First-principles data

We ran DFT (r2SCAN) on monoclinic CdMgCl4 (space group C2/m, #12) and found that its calculated direct band gap is 4.771 eV.
When orthorhombic VIn2PO8 (space group Amm2, #38) is calculated with CHGNet 0.3.0 (machine-learned potential), the bulk modulus B is 65 GPa.
We ran DFT (r2SCAN) on neutral antisite Cu on the Al sublattice in monoclinic CuAl (space group C2/m, #12) (simulation box of 36 atoms) (remark: doubtful) and found that its D(E) averaged from about 0.4 eV below to about 0.4 eV above E_F is 0.322 states/eV per atom.
When hexagonal MgRbCl3 (space group P6_3/mmc, #194) is calculated with DFT (PBE), the orientationally averaged electronic relative permittivity ε_r,∞ is 2.570.
When KH2P (space group P21/m) is calculated with DFT (PBE), the mean interatomic distance between phosphorus and its 2 nearest neighbouring atoms is 1.435 Å.
We ran MACE-MPA-0 (machine-learned potential) on monoclinic GaScY2N4 (space group Cm, #8) and found that its volume per atom is 13.1 Å³/atom.
We ran DFT (PBE) on the hexagonal AgLi2P(0001) surface (space group P6_3/mmc, #194) (11.5 Å thick layer) and found that its mean nearest-neighbour distance is 2.522 Å, its vertical distance between the film's topmost and bottommost nuclei is 10.01 Å and its min. internuclear distance is 2.493 Å.
When the (0001) surface of CoTiO3 (space group R-3) (14.0 Å film) is calculated with DFT (PBE), the net magnetic moment μ is 0.60 μ_B/atom.
We ran DFT (PBE) on the (110) surface of Sc2YN3 (space group I4/mmm) (4.6 Å film) (remark: doubtful: it includes the strain energy of another functional's geometry) and found that its surface formation energy is 1.02 J/m^2.
When the hexagonal Cr2WP3(11-20) surface (space group P-6m2, #187) (9.3 Å thick layer) is calculated with DFT (PBEsol) (remark: doubtful), the mean nearest-neighbour distance is 2.294 Å, the vertical distance between the film's topmost and bottommost nuclei is 8.187 Å and the min. internuclear distance is 2.216 Å.
When monoclinic Ta2LuYO8 (space group C2, #5) is calculated with DFT (r2SCAN), the a-axis lattice constant is 6.963 Å, the b lattice parameter is 10.91 Å and the length of lattice vector c is 5.051 Å.
We ran DFT (PBE) on a sheet of 4Hb-TaSe2 (space group P63/mmc) (2 layers) and found that its D(E) averaged from about 0.2 eV below to about 0.2 eV above E_F is 0.660 states/eV per atom.
When Au substituting for Zn (next to 1 S and 3 Te) in Mg2Zn4S3Te3 (space group Cm) (1 in 12) is calculated with DFT (r2SCAN), the a-axis lattice constant is 7.097 Å, the b lattice parameter is 12.41 Å, the length of lattice vector c is 6.848 Å, the ⟨d_NN⟩ (dopant site, 4-fold coordination) is 2.711 Å and the ΔV_atom/V_atom is -0.304 %.
When the zircon-type BNbO4(110) surface (6.7 Å thick layer) is calculated with DFT (PBE), the calculated direct band gap is 2.802 eV.
When the 2H-GaSb(10-10) surface (3.7 Å thick layer) is calculated with PBE+D3(BJ), the CBM depth below vacuum is 3.48 eV. In experiments on GaSb (cubic, F-43m), the electron affinity is 4.06 eV (300 K).
We ran DFT (PBE) on a neutral K monovacancy in orthorhombic AuNa2KO2 (space group Pnnm, #58) (simulation box of 24 atoms) (remark: doubtful) and found that its cell spin magnetic moment is 1 μ_B.
We ran DFT-LDA on the (001) surface of Ba2IrO4 (space group I4/mmm) (19.6 Å film) and found that its surface formation energy is 0.58 J/m^2.
When the cubic GaPtFeMn(110) surface (space group F-43m, #216) (8.5 Å thick layer) is calculated with DFT (PBE), the mean nearest-neighbour distance is 2.569 Å, the vertical distance between the film's topmost and bottommost nuclei is 6.710 Å and the min. internuclear distance is 2.536 Å.
We ran HSEsol on the rhombohedral NaCsF2(11-20) surface (space group R-3m, #166) (3.8 Å thick layer) and found that its calculated direct band gap is 6.314 eV.
When the cubic Mg(311) surface (space group Fm-3m, #225) (9.5 Å thick layer) is calculated with DFT (r2SCAN), the mean nearest-neighbour distance is 3.101 Å, the vertical distance between the film's topmost and bottommost nuclei is 7.928 Å and the min. internuclear distance is 3.088 Å.
When the trigonal VNbC(11-20) surface (space group P3m1, #156) (6.1 Å thick layer) is calculated with DFT (PBE), the surface formation energy is 3.10 J/m^2.
When the (11-20) surface of MgCd2O3 (space group P3m1) (6.9 Å film) is calculated with DFT (PBEsol), the calculated E_g is 1.10 eV.
We ran PET-MAD-S 1.6 (machine-learned potential) on an ultrathin sheet of MoWTeSe3 and found that its formation enthalpy is -0.54 eV/atom.
When the monoclinic Ga2Te3(010) surface (space group Cc, #9) (14.2 Å thick layer) is calculated with DFT-LDA, the CBM depth below vacuum is 4.65 eV.
When a neutral Ta vacancy in TaMoS2Se2 (space group P-6m2) (under -3% of biaxial strain in the (0001) plane (on the ordered crystal's own axes), 24-atom cell, from the pure elements) is calculated with PBE+D3(BJ), the formation energy is 2.92 eV.
We ran DFT (PBE) on Nb substituting for Ti (next to 6 N) in Ti2HfCN2 (space group P3m1) (under +1% of biaxial strain in the (0001) plane, 12.5% Nb) and found that its a-axis lattice constant is 3.147 Å, its length of lattice vector c is 7.537 Å, its ⟨d_NN⟩ (dopant site, 6-fold coordination) is 2.206 Å and its ΔV_atom/V_atom is 0.363 %.
We ran DFT-LDA on orthorhombic Ga3As2Sb (space group Imm2, #44) (remark: doubtful: it includes the strain energy of another functional's geometry) and found that its formation enthalpy is -0.23 eV/atom.
We ran PW91 on substitutional Sn on the Ga site (site 2 of 2) in rhombohedral AlGa2ScO6 (space group R3, #146) (1 out of 8) (remark: doubtful) and found that its cell spin magnetic moment is 0.493 μ_B and its max. atomic spin moment m_s is 0.134 μ_B.
When the rhombohedral NiCoSi4(11-20) surface (space group R-3m, #166) (3.8 Å thick layer) is calculated with PET-OMat-S (machine-learned potential), the surface formation energy is 1.45 J/m^2.
We ran DFT-LDA on monoclinic MoAs2 (space group C2/m, #12) (remark: doubtful: it includes the strain energy of another functional's geometry) and found that its formation enthalpy is -0.29 eV/atom.
When hexagonal WTaN2 (space group P-6, #174) is calculated with DFT (PBEsol), the density is 14.75 g cm⁻³, the mean nearest-neighbour distance is 2.055 Å, the a-axis lattice constant is 5.153 Å, the length of lattice vector c is 5.769 Å and the mean interatomic distance between tungsten and its 3 nearest neighbouring atoms is 2.051 Å.
When sulvanite-type Cu3TaS4 (space group P-43m) is calculated with DFT (r2SCAN) (remark: doubtful: it includes the strain energy of another functional's geometry), the formation enthalpy is -0.74 eV/atom.